Simulation summary

AbA AbA-stacked WSSe bilayer with the lower layer ordered Se-W-S and the upper layer S-W-Se, from the bottom, vertical pressure Pz = 8 GPa, site labels in bottom-up order, uppercase anions / rev-vdW-DF2 (remark: not checked against measurements; sensitive to the choice of valence shells) / total energy (enthalpy under pressure) referenced to AbA BcB stacking: 339.83 meV per unit cell / van der Waals gap (distance between facing atomic planes): 3.108 Å